crystal, symmetry, case, method, remark, result
NbRu3Co2Al4, P4mm, "(110) surface plane, film 6.4 angstroms in thickness", PBEsol, -, surface energy σ 2.36 J/m²
MnPd2Ga, I4/mmm, "(100) surface plane, film 5.9 angstroms in thickness", PBEsol, -, electronic density of states near the Fermi level (within about 0.2 eV) 0.534 states/eV per atom; spin polarisation of the electronic states near the Fermi level -16.82 %; max. atomic spin moment ms 4.208 μ_B
Rh2S3, Pbcn, "(010) surface plane, film 11.9 angstroms in thickness", PBEsol, -, electron work function 5.52 eV
YCo2P2, P-3m1, "neutral missing Co atom, 30 atoms/cell", PBEsol, -, electronic density of states near the Fermi level (within about 0.4 eV) 0.665 states/eV per atom
MoN2, P-6m2, "(11-20) surface plane, film 11.5 angstroms in thickness", vdW-DF3-opt1, doubtful: it includes the strain energy of another functional's geometry, surface energy σ 3.47 J/m²
Nb4ZnSi, P4/mcc, -, PBEsol, -, electronic density of states near the Fermi level (within about 0.4 eV) 0.712 states/eV per atom
CdHg4SSe4, Imm2, -, HSE12s, -, calculated lowest direct bandgap 0.309 eV
Cs3Au2Br, P4/mmm, "(110) surface plane, film 8.9 angstroms in thickness", PBEsol, -, ionization potential 4.07 eV
SnSeS, -, ultrathin sheet, LDA, -, calculated energy band gap 0.76 eV
BaPdAg, P-6m2, "Pt substituting for Ag, 1 in 12", BEEF-vdW, -, electronic density of states near the Fermi level (within about 0.4 eV) 0.375 states/eV per atom
AsSeCl, C2/m, "neutral Se vacancy, 36-atom cell, from the pure elements", r2SCAN+D3(BJ), doubtful: it includes the strain energy of another functional's geometry, formation energy 1.06 eV
TaRe3S4Te4, R3m, "As dopant on a Te site (next to 3 Re), site fraction 1/16", HSE06, -, electronic density of states near the Fermi level (within about 0.4 eV) 0.273 states/eV per atom
Ga2TaNbO8, P2, -, r²SCAN, -, V/N 10.7 Å³/atom
CsAuF4, C2/m, "Pt dopant on an Au site (site 2 of 2), site fraction 1/4", HSE06, -, calculated gap between the highest occupied and lowest unoccupied levels 2.098 eV; total spin magnetic moment of the cell 1 μ_B; max. atomic spin moment ms 0.735 μ_B
Sr2PtZn, P21/m, "(100) surface plane, film 17.3 angstroms in thickness", PET-OMAD-S (machine-learned potential), -, surface energy σ 0.46 J/m²
Sn4Ge4TeSSe6, Pm, -, PBEsol, doubtful: the cell and its end members may not have kept one structure, excess enthalpy over a mechanical mixture of R3m Sn2Ge2SSe3 and R3m Sn2Ge2TeSe3 7.632 meV per atom